DFT results

LDA run on tetragonal bismuthyl chloride (remark: the highest polar mode's) finished: Γ-point TO mode frequency = 477 1/cm
r²SCAN0 run on rocksalt tin monotelluride (remark: negative for an imaginary frequency, so the structure is unstable in this method) finished: Γ-point TO mode frequency = -71.3 1/cm; vs observed: zone-centre TO phonon 3.2 meV (rock salt, 4 K)
BEEF-vdW run on zincblende zinc telluride finished: Γ-point TO mode frequency = 162 1/cm; vs observed: zone-centre TO phonon 22.3 meV, or 180 cm⁻¹ (300 K)
r²SCANh run on rock-salt SrSe (Fm-3m) finished: Γ-point TO mode frequency = 137 1/cm; vs observed: zone-centre TO phonon 141 cm⁻¹
r²SCAN+D3 run on rhombohedral RbClO3 (rubidium chlorate) (R3m) (remark: the highest polar mode's) finished: Γ-point TO mode frequency = 946 1/cm
optB88-vdW run on zincblende zinc(II) sulfide (F-43m) finished: Γ-point TO mode frequency = 265 1/cm; vs observed: zone-centre TO phonon 271 cm⁻¹ (zincblende, 300 K)
optB88-vdW run on rocksalt manganese monoxide (Fm-3m) (remark: the mean of the levels into which its lower symmetry splits it) finished: Γ-point TO mode frequency = 163 1/cm; vs observed: zone-centre TO phonon 262 cm⁻¹ (rocksalt, 298 K, IR reflectance)
r²SCAN+D4 run on 2H-aluminum nitride (remark: the highest polar mode's) finished: Γ-point TO mode frequency = 685 1/cm; vs observed: zone-centre TO phonon 670.8 cm⁻¹ (wurtzite, E1, Raman spectroscopy)
LDA run on K3GdF6 (P21/c) (remark: the highest polar mode's) finished: Γ-point TO mode frequency = 395 1/cm
MS2 run on rocksalt strontium sulphide (Fm-3m) finished: Γ-point TO mode frequency = 190 1/cm; vs observed: zone-centre TO phonon 194 cm⁻¹ (NaCl type)
PBE0 run on pyrochlore yttrium dititanate (Fd-3m) (remark: the highest polar mode's) finished: Γ-point TO mode frequency = 555 1/cm
PBE run on corundum-type Mg4Ta2O9 (P-3c1) (remark: the highest polar mode's) finished: Γ-point TO mode frequency = 733 1/cm
r2SCAN run on spinel ZnGa2O4 (Fd-3m) (remark: the highest polar mode's) finished: Γ-point TO mode frequency = 558 1/cm
LAK run on zinc-blende GaAs (F-43m) finished: Γ-point TO mode frequency = 263 1/cm; vs observed: zone-centre TO phonon 8.06 THz (cubic)
rVV10 run on perovskite potassium magnesium trifluoride (Pm-3m) (remark: the highest polar mode's) finished: Γ-point TO mode frequency = 467 1/cm
BLYP run on rock-salt EuTe (Fm-3m) finished: Γ-point TO mode frequency = 92.2 1/cm; vs observed: zone-centre TO phonon 111.7 cm⁻¹ (2 K, IR measurements)